{"compound": "amorphous gallium-zinc oxide (5:1 Ga:Zn)", "system": "Ga atom (with a share of the trapped electrons; neighbours O at 1.87, 1.89 and 1.91 Å; nearest metal Ga at 2.42 Å; 1.61 Å from the defect) at an O vacancy holding one H (charge -1; as H on metal; the missing O was bonded to 2 Ga and 1 Zn; nearest metals Ga at 1.6 Å, Ga at 1.6 Å, Zn at 2.3 Å, Ga at 2.9 Å and Ga at 3.1 Å)", "method": "DFT-r2SCAN", "remark": "such values missed their lab check; a learned potential made the glass; metals trap two of the electrons", "gallium-71 quadrupolar coupling C_Q [MHz]": -22.7, "EFG asymmetry parameter η": 0.48}
{"compound": "amorphous gallium-zinc oxide (1:1 Ga:Zn)", "system": "Ga atom (bonded to 4 O; 3.91 Å from the defect) at an O vacancy holding one H (charge +1; as H on metal; the missing O was bonded to 2 Ga and 1 Zn; nearest metals Ga at 1.8 Å, Zn at 2.0 Å, Ga at 3.1 Å, Ga at 3.5 Å and Zn at 3.6 Å)", "method": "HSE06 on r²SCAN geometries", "remark": "such values missed their lab check; a learned potential made the glass", "gallium-71 quadrupolar coupling C_Q [MHz]": 25.2}
{"compound": "amorphous Ga-Zn oxide (Ga:Zn = 2:1)", "system": "Ga atom (bonded to 4 O; 3.76 Å from the defect) at interstitial H (charge +1; as a hydroxyl; nearest metals Ga at 2.3 Å, Ga at 2.4 Å, Ga at 2.6 Å, Ga at 3.3 Å and Ga at 3.3 Å)", "method": "DFT-r2SCAN", "remark": "such values missed their lab check; a learned potential made the glass; the sign means little, as η is near 1", "gallium-71 quadrupolar coupling C_Q [MHz]": -16.6, "EFG asymmetry parameter η": 0.99}
{"compound": "Ga₂O₃ in the amorphous phase", "system": "Ga atom (bonded to 4 O at 1.83 to 1.85 Å), undefected host, quenched structure no. 8", "method": "HSE06 on r²SCAN geometries", "remark": "such values missed their lab check; a learned potential made the glass", "gallium-71 quadrupolar coupling C_Q [MHz]": 15.2}